Calculated properties

Q: What does r2SCAN+rVV10 give for a freestanding polar orthorhombic (Pmn2_1) HfO2 (011) slab with 2 cation layers (indexed using lattice constants 3.4 × 5.1 × 3.8 Å, uncoated, each face named for its polarity prior to relaxation) (remark: not checked against measurements; the film left that phase as it relaxed, and what it became depends on the search)?
A: The distance between cation planes 1 and 2, counting from the positively polarised side is 3.161 angstrom.